DFT results

1. tetragonal hafnium telluride HfTe<sub>4</sub> in P4/mcc: r2SCAN+rVV10 energy cost of the most favourable interchange of two atoms of different species 3.65 eV
2. monoclinic yttrium aluminum selenide YAlSe<sub>3</sub> in Pm: r2SCAN formation energy per atom -1.59 eV per atom
3. monoclinic In<sub>3</sub>CuSb<sub>2</sub>Te<sub>2</sub> in Cm, (11-3) facet: r2SCAN+rVV10 E<sub>surf</sub> 0.51 J m-2
4. trigonal BNGS (Ba<sub>3</sub>Ga<sub>3</sub>NbSi<sub>2</sub>O<sub>14</sub>) in P321, start: r²SCAN: G₀W₀@r2SCAN minimum direct G0W0 band gap (r2SCAN starting point) 6.03 eV, energy difference between the lowest direct and fundamental quasiparticle gaps (G₀W₀, r²SCAN starting point) 0.09 eV
5. monoclinic Sc<sub>3</sub>TeSe in P2<sub>1</sub>/m, (20-1) facet: r2SCAN vacuum work function 3.01 eV
6. Ba17Cr12SnS36 in P1, (2-10) surface: r2SCAN E<sub>surf</sub> 0.58 J m-2
7. orthorhombic ordered Ga<sub>0.5</sub>Al<sub>0.5</sub>N in Pmc2<sub>1</sub>: DD-RSH-CAM calculated E<sub>g</sub> (DD-RSH-CAM) 5.03 eV
8. orthorhombic TcV<sub>8</sub>Zr<sub>3</sub>Ca<sub>4</sub>O<sub>32</sub> in Fmm2: HSE06 calculated E<sub>g</sub> 2.91 eV
9. LiIn2S3Br in R-3m: r2SCAN+rVV10 net spin moment 0.00 μ_B/atom
10. Pt9Zn2Sb in P4/mmm: r2SCAN bulk modulus K 227 GPa
11. ilmenite-type magnesium metastannate, start: r²SCAN: GW (G₀W₀@r2SCAN) calculated E<sub>g</sub> 5.38 eV [measured: MgSnO3 (phase not stated): optical gap = 3.38 eV (film, direct allowed, spray-deposited from 1:1 Mg:Sn solution, annealed at 500 C, Tauc plot)]
12. orthorhombic ordered Sr<sub>0.5</sub>Ca<sub>0.5</sub>Au in Pmma: r2SCAN net spin moment 0.00 μ_B/atom
13. Heusler SnMnCu<sub>2</sub>: r2SCAN largest site-resolved magnetic moment 3.98 Bohr magnetons, magnetization 0.81 T, Fermi-level spin polarization magnitude 21 %, energy of the lowest non-ferromagnetic order relative to the ferromagnetic state 102 meV per magnetic atom [measured: ordered moment = 4.1 μB (Heusler, for Mn), saturation moment per atom = 1.02 μB]
14. triclinic zirconium tin oxide Zr<sub>3</sub>SnO<sub>8</sub> in P1, (001) facet: r2SCAN E<sub>surf</sub> 1.37 J m-2
15. rhombohedral MgHfB<sub>2</sub>O<sub>6</sub> in R-3: r2SCAN+rVV10 self-trapping energy of the hole polaron 0.798 eV, separation between the STH level and the top of the valence band 2.20 eV
16. hexagonal zirconium copper silicide Zr<sub>3</sub>Cu<sub>4</sub>Si<sub>2</sub> in P-62m, (20-21) facet: r2SCAN vacuum work function 4.01 eV
17. triclinic lithium manganese titanium oxide Li<sub>3</sub>Mn<sub>3</sub>Ti<sub>2</sub>O<sub>10</sub> in P-1: r2SCAN+U net spin moment 0.00 μ_B/atom
18. triclinic cadmium zinc rhenium telluride Cd<sub>8</sub>Zn<sub>3</sub>ReTe<sub>12</sub> in P1: HSE06 calculated E<sub>g</sub> 0.79 eV
19. rhombohedral bismuth indium sulfide Bi<sub>2</sub>InS<sub>4</sub> in R-3m, (0001) facet: r2SCAN+rVV10 vacuum work function 5.02 eV
20. trigonal titanium tungsten oxide Ti<sub>2</sub>WO<sub>6</sub> in P-31m: r2SCAN+U V/N 10.7 Å³/atom
21. orthorhombic ordered Mg<sub>0.5</sub>Cd<sub>0.5</sub>S in Pmc2<sub>1</sub>: r2SCAN+rVV10 formation energy per atom -1.22 eV per atom
22. triclinic bismuth indium sulfide BiInS<sub>2</sub> in P-1, neutral indium vacancy: r2SCAN change in total cell magnetization due to one vacancy 0.00 Bohr magnetons
23. rhombohedral ordered CdTe<sub>0.8</sub>S<sub>0.2</sub> in R3m: G0W0 with spin-orbit coupling calculated E<sub>g</sub> 1.11 eV
24. tetragonal CuAg<sub>2</sub>AsS<sub>4</sub> in I-4: r2SCAN net spin moment 0.00 μ_B/atom